- TiMo2ReS8 (P3m1): PBE+D3(BJ) crystal density 5.425 g/cm3, average distance from each atom to its closest neighbor 2.400 Å, cell parameter a 3.195 Å, cell length c 23.63 Å, average Ti-site bond length (6 nearest neighbors) 2.398 Å
- AlBNP (P3m1): r²SCAN+rVV10 crystal density 2.611 g/cm3, average distance from each atom to its closest neighbor 2.027 Å, cell parameter a 2.570 Å, average Al-site bond length (9 nearest neighbors) 2.600 Å
- HfTiTaN3 (P-3m1, #164), P-3m1 chemical order, 0% hetero-pairs: LDA crystal density 12.21 g/cm3, average distance from each atom to its closest neighbor 2.155 Å, cell parameter a 3.065 Å, cell length c 15.02 Å
- TaTi2W4Al (P4/mmm): r2SCAN crystal density 13.41 g/cm3, average distance from each atom to its closest neighbor 2.746 Å, cell parameter a 4.546 Å, cell length c 6.225 Å, average Ti-site bond length (8 nearest neighbors) 2.755 Å
- Ga2CS (R-3m, #166): PBEsol crystal density 5.865 g/cm3, average distance from each atom to its closest neighbor 2.274 Å, cell parameter a 3.270 Å, cell length c 16.83 Å, average Ga-site bond length (3 nearest neighbors) 2.182 Å
- tungsten (Im-3m, #229), -2% equibiaxial strain in (001): PBEsol crystal density 19.86 g/cm3, average distance from each atom to its closest neighbor 2.714 Å, minimum first-shell coordination distance d_min of W 2.714 Å, first-shell W bond distance (max.) 2.714 Å, out-of-plane strain normal to (001) 1.772 %; vs lab value: unstrained W (bcc, Im-3m): density = 19.3 g/cm³ (wire)
- VTaO4 (Cmc21, #36), external pressure of 5 GPa: PBEsol crystal density 7.515 g/cm3, average distance from each atom to its closest neighbor 1.940 Å, average V-site bond length (5 nearest neighbors) 2.045 Å
- manganese hexafluorosilicate (P4/mmm, #123): rev-vdW-DF2 crystal density 2.802 g/cm3, average distance from each atom to its closest neighbor 1.802 Å, cell parameter a 3.802 Å, cell length c 8.080 Å, average Mn-site bond length (4 nearest neighbors) 1.901 Å
- cubic gallium(III) arsenide, uniaxial strain ε = +0.8% along [110]: PBE crystal density 5.039 g/cm3, average distance from each atom to its closest neighbor 2.489 Å, minimum first-shell coordination distance d_min of As 2.489 Å, first-shell As bond distance (max.) 2.496 Å, mean transverse normal strain -0.172 %; vs lab value: unstrained GaAs (zincblende, F-43m): density = 5.316 g/cm³ (300 K)
- Ag2VNbO6 (Fm-3m): PBEsol crystal density 6.666 g/cm3, average distance from each atom to its closest neighbor 2.049 Å, cell parameter a 7.685 Å, average Ag-site bond length (12 nearest neighbors) 2.718 Å
- BaSrHfZrO6 (P42/m): PBEsol crystal density 6.974 g/cm3, average distance from each atom to its closest neighbor 2.201 Å, cell parameter a 5.811 Å, cell length c 8.331 Å, average Hf-site bond length (6 nearest neighbors) 2.078 Å
- Sr3SnTiO7 (I4mm, #107): PBEsol crystal density 5.546 g/cm3, average distance from each atom to its closest neighbor 2.119 Å, cell parameter a 3.987 Å, cell length c 20.40 Å, average Sn-site bond length (6 nearest neighbors) 2.020 Å